Simulation summary

r²SCAN predicts that GaInB3As5 [Cm] has a ρ of 5.525 g/cm³, a mean nearest-neighbor separation of 2.171 Å, a cell length a of 12.07 Å, a lattice parameter b of 3.639 Å, a c of 9.151 Å and a β (conventional cell) of 117.8 deg.
GGA-PBEsol predicts that orthorhombic MgY2Co2 [Immm] (1.5 GPa) has an average volume per atom of 19 Å³/atom.